Q: What does DD-RSH-CAM give for a Bi-for-Ta substitution in B-Ta₂O₅ (remark: this charge state isn't settled)?
A: The nearest-neighbour Bi–O distance, charge state +2 is 1.96 Å and the off-center distance of the Bi dopant, charge state +2 is 0.27 Å.